With r2SCAN+D3(BJ)-ATM, we obtain for Ca6SO2I6 in #162 a m_h* (harmonic average over directions) of 0.605 m_e.
With r2SCAN+D3(BJ), we obtain for beta-InSe in #194 a V/N of 29.7 A^3/atom.
Calculations on Rb2InBiBr6 in Fm-3m with WC yield a V/N of 39.4 A^3/atom.
Calculations on Ca2Ni4AgAs3 in #115 with HSE06 hybrid DFT yield an enthalpy of formation of -0.57 eV per atom.
With WC, we obtain for MgCo6GaC2 in #225 (AFM stacking of FM (111) layers) a total magnetic moment per atom of 0.00 μB per atom.
With GGA-PBEsol, we obtain for LaV2Si2C in #123 an electronic DOS in a window of about ±0.2 eV centered on the Fermi energy of 0.607 states/eV per atom.
With MACE-MPA-0 (machine-learned potential), we obtain for V2Nb7 in #12 (under 2 GPa) a V/N of 17.1 A^3/atom.
Calculations on Nb2SiC in #194 with r2SCAN-L yield an enthalpy of formation of -0.59 eV per atom.